Calculated properties

aluminum nitride, Be_Al-O_N complex, charge 0, Cs symmetry, atom: the defect's O, with 3 Al as neighbours; DFT (r2SCAN); on-site force constant (stiffest axis, with all other atoms held) 19.8 eV/Å²; on-site force constant (middle axis, with all other atoms held) 18.5 eV/Å²; on-site force constant (softest axis, with all other atoms held) 7.88 eV/Å²
4H-SiC in P63mc, C on Si's site next to Ga on Si's site, 4H polytype, charge -1, Cs symmetry, atom: the defect's C, with 4 C as neighbours; DFT (r2SCAN); on-site force constant (stiffest axis, with all other atoms held) 23.3 eV/Å²; on-site force constant (middle axis, with all other atoms held) 20.4 eV/Å²; on-site force constant (softest axis, with all other atoms held) 20.1 eV/Å²
cubic yttrium oxide, Si_Y-O_i complex, charge +1, C1 symmetry, atom: the defect's O, with 1 O, 1 Si and 2 Y as neighbours; DFT (r2SCAN); on-site force constant (stiffest axis, with all other atoms held) 31.8 eV/Å²; on-site force constant (middle axis, with all other atoms held) 12.5 eV/Å²; on-site force constant (softest axis, with all other atoms held) 4.00 eV/Å²